Calculated properties

RuNiGe2 in No. 31 / DFT (PBE) / atomic volume: 14 Å^3/atom